According to HSE06, substitutional Co in elemental silicon (spin magnetic moments of 1 and 2 μB in charge states 0 and -1, respectively) (remark: may be a broken-symmetry spin state; such values missed their lab check) has a ΔE_rel at q = 0, initial geometry q = -1 of 0.12 eV, a dimensionless Huang–Rhys coupling constant S for the defect relaxing in charge state 0 from its charge -1 geometry of 6.2, an effective phonon energy ħΩ in charge state 0, along the 0/-1 configuration coordinate of 19 meV, a ΔE_rel at q = -1, initial geometry q = 0 of 0.12 eV, a dimensionless Huang–Rhys coupling constant S for the defect relaxing in charge state -1 from its charge 0 geometry of 6.5 and an effective phonon energy ħΩ in charge state -1, along the 0/-1 configuration coordinate of 19 meV.